crystal  space group  method  result
NiCo2RuSi8  R3m  r²SCAN  a-axis lattice constant 3.776 Å; c-axis length 38.35 Å; D_calc 5.283 g/cm3; average distance from each atom to its closest neighbor 2.295 Å; d_min(Si–first shell) 2.231 Å; longest Si bond length in the first coordination shell 2.720 Å
BaSb2Fe2O7  R32  PBE+U  a-axis lattice constant 5.653 Å; c-axis length 24.97 Å
C5Si7  Cm  PET-MAD-S 1.6 (machine-learned potential)  formation energy from the elements 0.32 eV per atom
ordered Sc0.5Al0.5YN2  Cmmm  PET-OMAD-S (machine-learned potential)  formation energy from the elements -1.55 eV per atom